Calculated properties

Within r2SCAN+rVV10, a random mixed crystal of Sc2Te0.312Se2.688 in Fddd is found to have an average Sc–Te bond length of 2.87 Å and an average Sc–Se bond length of 2.70 Å.
Within r2SCAN, the (01-18) surface plane of rhombohedral ordered Hf0.25Zr0.75N in R-3m (HfZr3N4 termination above HfZr3N4) is found to have a surface energy per unit area of 1.59 J/m^2.
Within r2SCAN with HSE06 band edges, the point defect S_Cd in orthorhombic ordered Cd0.5Zn0.5S in Pna2_1 is found to have a (−/2−) double acceptor level above the valence band of 1.82 eV and a (−/2−) double acceptor level below the conduction band of 0.86 eV.
Within r2SCAN, the (0 1 0) surface plane of orthorhombic copper iridium oxide CuIrO4 in Cmmm (O termination above CuIrO2) is found to have a mean of the two principal surface stresses (tension positive) of 4.1 N/m.
Within HSE06, the (1 1 0) surface plane of tetragonal ordered GaSb0.5P0.5 in I-42d (Ga termination above SbP, from the bulk band edges) is found to have an IP of 5.15 eV.
Within HSE06, the (01-1) surface of K2Cu3(SeO3)4 in P-1 (ending in O over Se, from the bulk band edges) is found to have an IP of 7.06 eV.
The (0 0 1) surface plane of tetragonal FLaO in P4/nmm (half a layer of F termination above La) was studied in r2SCAN, where its energy of the lowest unoccupied surface state below the CBM equals 0.27 eV and its mean of the two principal surface stresses (tension positive) equals 0.5 N/m.
Within r2SCAN with HSE06 band edges, the point defect N_O in orthorhombic CsLiO4S in Pnma (Wyck. 4c, x/a = 0.27, y/b = 0.25, z/c = 0.73) (remark: The perfect crystal gains by a distortion that a defect or a carrier set off in another calculation, so it is probably unstable at 0 K, and these numbers are for the undistorted form) is found to have a number of unpaired electrons (q = +1) of 2, a number of unpaired electrons (q = 0) of 1 and a number of unpaired electrons (q = -1) of 0.00.
Within HSE06, a nearest-neighbor In_Hf–Mg_Hf pair in baddeleyite-type HfO2 (remark: the host may rearrange around In_Hf–Mg_Hf(0)) is found to have a (0/−) acceptor level above the valence band of 1.00 eV and a (0/−) acceptor level below the conduction band of 4.69 eV.
Within r2SCAN, a self-trapped hole (STH) in orthorhombic holmium copper sulfide HoCuS2 in Pnma (remark: no self-trapped carrier was found) is found to have a trapping energy of 0.00 eV.
cubic calcium indium oxide CaIn5O8 in F-43m was studied in r2SCAN, where its E_form equals -1.96 eV/atom.
Within r2SCAN, a self-trapped electron in Si5O(PO4)6 in R-3 is found to have a trapping energy of 1.28 eV, an E_c − E_t of 4.64 eV and a structural distortion energy ΔE_dist of 3.36 eV.
The (0 1 -1) surface plane of triclinic indium tin oxide In4Sn3O12 in P1 (2 O termination above O, 2 O and InO, from the bulk band edges) was studied in r2SCAN, where its electron affinity χ equals 5.59 eV.
Vacancy-mediated Ge self-diffusion in orthorhombic GeS (ion charge: 2, path: the easiest) was studied in HSE06 on a learned potential's paths, where its activation energy for migration equals 0.87 eV.
Within r2SCAN, the (1 0 1) surface plane of marcasite CrSb2 (Sb termination above Cr) is found to have a vertical relaxation of surface antimony (negative towards the centre of the slab) of -0.16 Å.
A nearest-neighbor Mg_Hf–V_O pair in monoclinic ordered Hf0.5Zr0.5O2 in Pc (atomically ordered alloy) was studied in r2SCAN, where its pair binding energy for Mg_Hf^{2-} + V_O^{2+} -> (Mg_Hf–V_O)^{0} (> 0 is attractive) equals 1.44 eV, its pair binding energy for Mg_Hf^{2-} + V_O^{+} -> (Mg_Hf–V_O)^{-} (> 0 is attractive) equals 0.77 eV, its pair binding energy for Mg_Hf^{2-} + V_O^{0} -> (Mg_Hf–V_O)^{2-} (> 0 is attractive) equals 0.14 eV and its pair binding energy for Mg_Hf^{2-} + V_O^{2-} -> (Mg_Hf–V_O)^{4-} (> 0 is attractive) equals -0.47 eV.